First-principles data

Cd2SeS (P3m1, No. 156) by DD-RSH-CAM with spin-orbit coupling => calculated bandgap 2.13 eV
VTe7S8O32 (P1, No. 1) by HSE06 hybrid DFT => calculated bandgap 2.59 eV
K2CuP (Cmcm) by HSE06 hybrid DFT => calculated bandgap 1.89 eV
La4Ti5Te3O24 (P1, No. 1) by r2SCAN meta-GGA => calculated bandgap 2.33 eV
BaSiP2 (C2/c, No. 15) by HSE06 hybrid DFT => calculated bandgap 1.43 eV
TlIn5Se7 (P2_1/m, No. 11) by evGW0 => calculated bandgap 1.03 eV
Li4Ir (P4/mcc, No. 124) by r²SCAN+rVV10 => calculated bandgap 0.00 eV
spinel CdSc2Se4 by HSE06 hybrid DFT => calculated bandgap 1.37 eV
LuAP (Pnma, No. 62) by HSE06 hybrid DFT => calculated bandgap 7.72 eV
Mg3CdS4 (R-3m, No. 166) by HSE06 hybrid DFT => calculated bandgap 2.89 eV
SrSiTeO6 (P312) by r2SCAN meta-GGA => calculated bandgap 4.34 eV
BaCu16Cd7Sn8S32 (I-42m) by r²SCANh => calculated bandgap 1.00 eV